oxygen vacancy (V_O) close to the interface between amorphous Al2O3 and amorphous SiO2, 5.2 Å into the amorphous Al2O3 from interface 1; TASK (remark: one site in one model; a metastable level in HSE06; includes a wider rearrangement of the stack; the same calculation in HSE06 missed its lab check); defect level (+1/0) above E_V of a-Al2O3 3.50 eV